When substitutional Rh in silicon (charge state q = 0, spin S = 1/2) is calculated with DFT-HSE06 (remark: rough, as its electronic state depends on the k-points), the shortest Rh–Si distance around Rh (×3) is 2.32 Å, the Rh–Si stretching force constant for the 3 nearest Si neighbors is 8.4 eV/Å², the d(Rh–Si) for the 4th nearest Si atom is 2.32 Å and the k_stretch(Rh–Si) for the 4th nearest Si is 9.1 eV/Å².